An O atom (bonded to 2 Ga and 1 Zn; 2.67 Å from the defect) at an O vacancy holding one H (charge +1; as H on metal; the missing O was bonded to 1 In and 2 Zn; nearest metals Zn at 1.8 Å, In at 2.2 Å, Zn at 2.9 Å, Ga at 3.1 Å and Ga at 3.2 Å) in amorphous InGaZnO4 of low density (5.24 g/cm³) was studied in r²SCAN (remark: not checked against measurements; a learned potential made the glass; without the cell's charged background, about 0.2 eV higher per unit of positive charge; with the core hole its sign may differ), where its initial-state O 1s core-level binding energy shift relative to the O average in the defect-free film equals 0.01 eV and its initial-state ΔBE(O 1s) vs. the same atom without the defect equals -0.01 eV.